DFT results

r2SCAN+U+rVV10 run on triclinic Cs2TlTiBr6 in P-1 finished: E_f = -1.6 eV/atom
r2SCAN run on rhombohedral La6Mg2FeCo in R3m finished: E_f = 0.0 eV/atom
r2SCAN run on monoclinic CuAg5Ga4 in C2/m finished: E_f = 0.1 eV/atom
r2SCAN run on tetragonal YPd8 in I4/mmm finished: E_f = -0.4 eV/atom
r2SCAN run on tetragonal Sr3Au2Sn in P4/mmm finished: E_f = -0.7 eV/atom
r2SCAN run on tetragonal TaCrPd6 in P4/mmm finished: E_f = -0.4 eV/atom
r2SCAN run on tetragonal LaPt2Zn9 in I41/amd finished: E_f = -0.5 eV/atom
r2SCAN run on monoclinic K2S2O7 in C2/c finished: E_f = -1.8 eV/atom [lab value: formation enthalpy = -1984.5 kJ/mol (monoclinic, 298 K)]
r2SCAN run on Zr2GeC MAX phase in P63/mmc finished: E_f = -0.9 eV/atom
r2SCAN+U+rVV10 run on trigonal Rb3GaCr2Cl9 in P-3m1 finished: E_f = -1.7 eV/atom
r2SCAN run on hexagonal Pt4Sn5 in P63/mmc finished: E_f = -0.5 eV/atom
r2SCAN run on tetragonal La2YAlO in P4/mmm finished: E_f = -1.4 eV/atom